First-principles data

hexagonal WC(10-10) with a rhombohedral Y2C(10-14) overlayer / r²SCAN+rVV10 / work of separation: 2.91 J/m² / shortest distance across: 1.45 Å / contact potential: -2.59 eV
amorphous Si0.8Ta0.2O1.53N0.38 on GaSb / r2SCAN (remark: a learned potential made the glass; this method failed its lab check) / insulator density: 3.555 g/cm³ / insulator's optical permittivity: 2.798